hydroxyl-terminated α-Al₂O₃(0001) at a bridging OH coverage of 15.3 nm⁻², C atom (in CH3Ga; bonded to 3 H and Ga) of the adsorbed product of the step O-H* + O-GaMe2* → (O)2GaMe* + CH4 (earlier: GaMe3 binds at O-H and loses Me as CH4), adsorbate coverage of 0.73 per nm² by HSE06 ΔSCF on r2SCAN+rVV10 geometries (remark: not checked against measurements; the product may have lower forms) -> core-level C 1s binding-energy shift (relative to C bonded to 3 H and Ga in gaseous GaMe3) -1.09 eV
a-SiO₂ (4.1 OH/nm²), C atom (in a molecule with no bond to the surface; bonded to H and 2 C; one of 5 alike) of intact adsorbed SiPh(OMe)3, adsorbate coverage of 0.69 per nm² by r2SCAN ΔSCF on r2SCAN+rVV10 geometries (remark: not checked against measurements; one small patch, and a learned potential made the glass; the surface is metastable, as it has a lower form) -> core-level C 1s binding-energy shift (relative to C bonded to H and 2 C in gaseous SiPh(OMe)3, a mean over 5 such atoms) -0.51 eV, initial-state part of the C 1s shift (relative to C bonded to H and 2 C in gaseous SiPh(OMe)3, a mean over 5 such atoms) 0.28 eV, final-state (screening) part of the C 1s shift (relative to C bonded to H and 2 C in gaseous SiPh(OMe)3, a mean over 5 such atoms) -0.79 eV
clean (0001) surface of ruthenium, C atom (bonded to 2 H and 2 C) of intact adsorbed Si(nPr)(OMe)3, adsorbate coverage of 0.63 per nm² by PBEsol ΔSCF on r2SCAN+rVV10 geometries (remark: not checked against measurements) -> core-level C 1s binding-energy shift (relative to C bonded to 2 H and 2 C in gaseous Si(nPr)(OMe)3, after adding the adsorbate-free surface's work function) -0.68 eV
amorphous HfO2 with 6.7 F per nm², C atom (bonded to 3 H and Al; C-Al 1.99 Å) of intact adsorbed AlMe3, coverage 0.84 per nm² by HSE06 ΔSCF on r2SCAN+rVV10 geometries (remark: not checked against measurements; one small patch, and a learned potential made the glass; the surface is metastable, as it has a lower form) -> core-level C 1s binding-energy shift (relative to C bonded to 3 H and Al in gaseous AlMe3) -0.69 eV